First-principles data

Calculations on Pb2SbVO6 [Amm2] (+2% uniaxial strain along [010]) with PBE+U (remark: doubtful: the cells may be in different spin or electronic states, so their differences needn't come from the stated change) yield a net magnetic moment μ of 0.17 μB per atom.